Calculated properties

CsGd<sub>2</sub>Ag<sub>3</sub>Se<sub>5</sub> in No. 63 by r2SCAN+rVV10 → mean vibrational wavenumber of the Cs sublattice 63 1/cm, mean vibrational wavenumber of the Ag sublattice 80 1/cm, mean vibrational wavenumber of the Gd sublattice 98 1/cm, mean vibrational wavenumber of the Se sublattice 139 1/cm
K<sub>2</sub>SrCeSe<sub>4</sub> in No. 10, evaluated at temperature T = 600 K by r2SCAN+rVV10 → frequency ω at which the normalized cumulative κ<sub>L</sub> reaches 50% 55 1/cm, frequency ω at which the normalized cumulative κ<sub>L</sub> reaches 90% 117 1/cm
In<sub>2</sub>S<sub>3</sub> in No. 109 by r2SCAN and r2SCAN+rVV10 → optical dielectric constant 4.44, lattice contribution to the permittivity ε<sub>latt</sub> 2.97, optical index n 2.11, linear birefringence 0.033, sub-bandgap reflectance 0.127, clamped-ion polarisability 19.0 Å³ per formula unit [experiment: In2S3 (I41/amd): electronic permittivity = 6.5; In2S3 (γ, P-3m1): refractive index = 2.84 (300 K, Sb-doped)]
monoclinic As<sub>2</sub>Se<sub>3</sub> in No. 14, mobile holes (h⁺) by HSE06 + spin-orbit coupling → thermopower at 600 K for a doping level of 1e+18 cm⁻³ 643 μV/K, thermopower at 600 K for a doping level of 1e+19 cm⁻³ 445 μV/K, thermopower at 600 K for a doping level of 1e+20 cm⁻³ 250 μV/K, thermopower at 600 K for a doping level of 1e+21 cm⁻³ 86 μV/K
A7 P in R-3m by r2SCAN+rVV10 → rms displacement of P along c at 298 K 0.089 angstrom, square root of the mean-square displacement (MSD) of P along an axis normal to c at 298 K 0.072 angstrom
Ca<sub>3</sub>MgMnO<sub>6</sub> in No. 167 by r2SCAN+U → rms displacement of O along c at 298 K 0.072 angstrom, square root of the mean-square displacement (MSD) of O along an axis normal to c at 298 K 0.080 angstrom
In<sub>7</sub>RhGeO<sub>8</sub> in No. 216, mobile holes (h⁺) by HSE06 + spin-orbit coupling → thermopower at 600 K for a doping level of 1e+18 cm⁻³ 871 μV/K, thermopower at 600 K for a doping level of 1e+19 cm⁻³ 672 μV/K, thermopower at 600 K for a doping level of 1e+20 cm⁻³ 474 μV/K, thermopower at 600 K for a doping level of 1e+21 cm⁻³ 273 μV/K
Nb<sub>3</sub>S<sub>2</sub> in No. 139 by r2SCAN+rVV10 → ΔE<sub>f</sub> -0.89 eV per atom